| compound | space group | functional | result |
|---|---|---|---|
| vanadium oxytrifluoride | P212121 | DFT-HSE06 | calculated Eg^dir 4.94 eV; calculated band gap in the presence of spin-orbit coupling 4.91 eV |
| triplite-type Co2(PO4)F | C2/c | r2SCAN+U | B/G 2.55; compressional wave velocity 6.83 km/s; shear-wave speed cs 3.46 km/s; average acoustic velocity 3.88 km/s; θD 518 K; lower limit of lattice thermal conductivity 1.5 W/mK |